DFT results

When one adsorbed platinum atom at a step with a triangular microfacet (B type) on the (111) surface of gold is calculated with transition-state theory on r2SCAN+rVV10 (remark: this method missed its lab check on barriers; the adatom is metastable, as it's lower once it enters or rearranges the surface; the prefactor is assumed, and may be tenfold off), the step-edge exchange rate per path for adatom descent at 25 °C is 1.5e+09 s⁻¹, the step-edge exchange rate per path for adatom descent at 100 °C is 6.1e+09 s⁻¹, the step-edge exchange rate per path for adatom descent at 250 °C is 3e+10 s⁻¹ and the step-edge exchange rate per path for adatom descent at 400 °C is 7.2e+10 s⁻¹.